Crystal & Space group & System & Functional & Mean κ_lat at T = 30 K obtained by solving the phonon Boltzmann equation with r2SCAN force constants [W/m-K] & Lattice thermal conductivity along the least conductive direction at 30 K (BTE, r2SCAN) [W/m-K] & Lattice thermal conductivity anisotropy ratio κ_max/κ_min at 30 K (BTE, r2SCAN) & Average relative linewidth ⟨Γ/ω⟩ at 30 K from the r2SCAN phonon Boltzmann equation [%] & Wave-like tunneling fraction of the lattice thermal conductivity at 30 K from the Boltzmann transport equation with r2SCAN [%] \\
\hline
rhombohedral K₃SbSe₄ & R3c, rhombohedral & temperature: 30 & Boltzmann equation in r2SCAN+rVV10 & 3.12 & 2.88 & 1.25 & 0.50 & 1.51 \\